With r2SCAN meta-GGA, we obtain for polar orthorhombic (Pca21) HfO2 with Sr on 3.12% of the cation sites and Ta on 6.25% of the cation sites (stress-free, one quasi-random Hf29Ta2SrO64 cell, uniform polarization reversal with oxygen crossing the cation planes, through Pbcm) (remark: not checked against measurements) an energy barrier to polarisation reversal, ΔEb of 170.4 meV per formula unit, an energy offset of the reversed-polarization state from the starting state, without dopant migration of -0.5 meV per formula unit and a Ps along c (ΔP/2) of 69.2 μC/cm2.
With r2SCAN meta-GGA, we obtain for GaAlAs2:Be (P-4m2, 12.5% of Ga sites, [Be] = 1.4×10²¹ cm⁻³) (ordered alloy host at its undoped r2SCAN lattice constants, with a periodic neutral impurity array) (remark: not checked against measurements) a mean stress-free linear lattice strain of -0.525 %, a c-axis lattice strain upon cell relaxation of -0.468 %, a lattice strain perpendicular to the c axis upon cell relaxation of -0.554 %, a linear lattice dilation per unit dopant density of -3.84 Å³ and a calculated bandgap variation arising from impurity-induced lattice strain alone of 0.049 eV.
With r2SCAN + transition-state theory with a kT/h prefactor, we obtain for V_O near the interface of orthorhombic HfO2 with its (100) face on amorphous SiO2 (1.8 Å into the orthorhombic HfO2 from interface 1, total charge 0, reaction: the O vacancy + H2 → 2 H on its cations) (remark: one path at one site in one model; an end point may not be fully relaxed; more than one step, with one saddle converged; not checked against measurements) a log10 kf (kf in s⁻¹, ZPE-corrected) at 125 °C of 8.3 and a log10 kf (kf in s⁻¹, ZPE-corrected) at 400 °C of 10.4.
With HISS, we obtain for the oxygen-vacancy–hydrogen complex near the interface of SiO2-capped polar GaN (interface 1 between GaN (Ga face, (0001)) and amorphous SiO2, 2.5 Å into the SiO2) (remark: one site in one model; the passivant doesn't stay bonded at the defect; the same calculation in HSE06 missed its lab check) a (+1/-1) charge transition level above the VBM of GaN of 3.01 eV.
With PBEsol on HSE06 geometries, we obtain for La on Hf's site next to Ta on Hf's site in monoclinic HfO2 (space group P21/c) (charge +1, spin 1/2, about C1 symmetry, nucleus: Hf with 7 O at 2.02 to 2.23 Å, 3.12 Å from the atom with the most spin) an integrated spin magnetization in the atom's Voronoi volume of -0.003 electrons.
With r2SCAN meta-GGA, we obtain for B1-phase AlN with Be occupying 25% and Hf occupying 25% of cation sites (unstressed, disorder represented by a single Al24Be12Hf12N48 quasirandom cell) (remark: the same calculation in r2SCAN+rVV10 missed its lab check) an energy relative to the wurtzite phase of 224.9 meV per formula unit.
With r2SCAN ΔSCF on r2SCAN+rVV10 geometries, we obtain for a Cl atom (in Cl4W; bonded to W, and to 2 W of the surface) of reacted WCl6 (split into Cl4W (on W) and 2 × Cl (on W)) on clean W(110) (adsorption density 0.88 nm⁻²) (remark: its lab check passed, but had no case like this; other products may be lower) a Cl 2p3/2 binding energy (referenced to the Fermi level, calibrated to one measured line) of 199.43 eV.
With HSE06 hybrid DFT, we obtain for Si-site Ge paired with C-site B in 4H-silicon carbide (4H polytype, charge +1, spin 1, on the hexagonal site of Si and the quasi-cubic site of C, about C1 symmetry, nucleus: Si with 3 C at 1.88 to 1.89 Å and 1 B at 1.93 Å, 1.93 Å from the atom with the most spin) (remark: the ground state is unsure; the isotropic part lacks core polarization) a ²⁹Si HFC Axx (principal value of smallest magnitude) of 17.2 MHz, a ²⁹Si principal hyperfine coupling constant (intermediate in magnitude) of 17.3 MHz and a silicon-29 hyperfine interaction along the principal axis of strongest coupling of 18.4 MHz.
With LAK ΔSCF on r2SCAN geometries, we obtain for a Ga atom (with a share of the trapped electrons; neighbours O at 1.87, 1.88 and 1.91 Å; nearest metal Ga at 2.40 Å; 3.31 Å from the defect) at interstitial H (charge -1; as a hydroxyl; nearest metals Ga at 2.3 Å, Ga at 2.3 Å, Ga at 2.4 Å, Ga at 2.5 Å and Ga at 2.9 Å) in Ga2O3 (amorphous) (remark: not checked against measurements; a learned potential made the glass; metals trap two of the electrons; includes a lasting rearrangement of the glass; without the cell's charged background, about 0.2 eV higher per unit of positive charge) a ΔEB(Ga 2p) with respect to the pristine-film Ga average of -0.58 eV.
Calculations on gaseous Cu(OH)(iPr-amd) (name: (N,N'-diisopropylacetamidinato)(hydroxo)copper) with ωB97X-D3(BJ) yield a zero-point energy of 7.035 eV.
Calculations on the reaction O-SiH(NMe2)2* + O3 → O-SiH(NMe2)(NMeCH2-OOOH)* (oxidant's insertion; following O-H* + SiH(NMe2)3 → O-SiH(NMe2)2* + HNMe2; the grafted Si is bonded to one O of the surface) on alpha-cristobalite SiO2 (101) surface, single silanol coverage 4.9 /nm² (1.63 nm² supercell) with HSE06-D3(BJ)//r2SCAN+rVV10 with a ωB97M-V cluster correction (remark: not checked against measurements; a higher saddle may lie on the way; one determinant describes ozone poorly; the saddle covers only a later part of the step; the saddle covers only part of the step; the saddle may be that of another motion) yield a reverse barrier of 0.97 eV.
With rev-vdW-DF2, we obtain for the band of the bend of OH bonded to three La (the lower in wavenumber of 2 such; one mode per cell) at the reacting site before the step O-H* + SiMe3(NMe2) → O-SiMe3* + HNMe2 on hydroxyl-terminated hexagonal La2O3(0001) with a surface OH density of 10.0 nm⁻² (1.2 nm² surface cell) (remark: not checked against measurements; one of several forms of this termination) an out-of-plane IR intensity per cell of 0.0 km/mol.
With r2SCAN+rVV10, we obtain for the reaction OH* + H* → O* + H2(g) (elimination from an adsorbed fragment; the group's H leaves with the other site's H, and its O atom bonds to that site) at two neighbouring top atoms (Al-OH and Al-H) on otherwise H-covered AlN(0001) (H on three top atoms in four, 1.00 nm² cell) (remark: the surface rearranged as it relaxed) a ΔE_ZPE for the forward barrier, measured from the beginning of the path of -0.08 eV.
Calculations on the reaction HI(g) → I(surface) + 1/2 H2(g) on I-adsorbed Ge(100) (θ = 9.4 I/nm², clean starting surface: p(2×2), buckled dimers) (1.28 nm² supercell) with r2SCAN+rVV10 (remark: this method missed its lab check on metals; a rebuilt layer, which a real surface needn't reach) yield an average reaction energy from zero to this coverage of -1.11 eV.
Calculations on the band of the bend of SiH bonded to three Si (2 modes per cell) at the reacting site before the step Cl* + H* → HCl(g) (at neighbouring atoms of two dimers in one row (Si-Cl and Si-H)) on otherwise clean Si0.75Ge0.25(001)-2×1 (2.4 nm² surface cell) with r2SCAN+rVV10 (remark: not checked against measurements) yield an out-of-plane IR intensity per cell of 0.0 km/mol.
With ωB97X-D3(BJ), we obtain for the product adduct in the gas-phase ligand-exchange reaction of VCl4 with BH3 to give VHCl3 and BH2Cl (doublet spin state) an integrated spin density on the atoms of reactant 1 of 1.00.